DFT results

Q: What does DFT-PBE give for WTi3Si4 [Pmm2] (under -0.5% of biaxial strain in the (001) plane ({10-10} on the underlying hexagonal axes))?
A: The density of states N(E) averaged over approximately EF ± 0.4 eV is 0.569 states/eV per atom.

Task: estimate the PBEsol+SOC result for In-site Hg in PdIn [P4/mmm] (under +1% of biaxial strain in the (001) plane, 25% Hg).
Answer: density of states N(E) averaged over approximately EF ± 0.4 eV 0.422 states/eV per atom

Q: What does DFT (r2SCAN) give for a neutral C vacancy in Ba2Li2CS [P-6m2] (24-atom cell) (remark: doubtful: the moment doesn't fit the electron count, so bands are partly filled on this k-mesh)?
A: The net spin magnetic moment per cell is 1.413 Bohr magnetons and the maximum atom-resolved spin moment is 0.026 Bohr magnetons.

Q: What does DFT (r2SCAN) give for Si-site vanadium (site 2 of 2) in ZrSiC2 [P3m1] (1 in 8)?
A: The energy of substitution is 0.6 eV.

Task: estimate the PW91 result for Al-site Mo in B2 AlRh (25% Mo).
Answer: density of states N(E) averaged over approximately EF ± 0.4 eV 0.843 states/eV per atom, spin polarisation in the vicinity of the Fermi level 33.50 %, net spin magnetic moment per cell 1.917 Bohr magnetons and maximum atom-resolved spin moment 1.085 Bohr magnetons

Q: What does DFT-PBEsol give for the MnRuP2 (100) surface [Pmn21] (7.4 Å film) (remark: doubtful)?
A: The E_vac − EF is 4.8 eV.

Q: What does SCAN give for Al6As2PSb3 [Cm] (remark: doubtful: it includes the strain energy of another functional's geometry)?
A: The formation enthalpy is -0.4 eV per atom.

Q: What does DFT-PBEsol give for Ga substituting for Al in MoNiCuAl [Pmmm] (25% Ga)?
A: The density of states N(E) averaged over approximately EF ± 0.4 eV is 0.960 states/eV per atom.

Q: What does DFT-PBE give for Zr2Ge2PCl [P4mm]?
A: The unit-cell edge length a is 3.695 Å and the cell length c is 8.113 Å.

Task: estimate the DFT-PBE result for the MgZnO2 (11-20) surface [R-3m] (4.6 Å film).
Answer: computed Eg 0.0 eV
Experiment gives Mg0.5Zn0.5O (alloy) a band gap of 4.5 eV (film, metastable solid solution).

Task: estimate the DFT-PBE result for the N-phase NaNbO3 (11-20) surface (8.1 Å film).
Answer: E_vac − E_CBM 4.3 eV

Task: estimate the rVV10 result for W2CrMoO12 [Cm].
Answer: average layer-to-layer distance 7.111 Å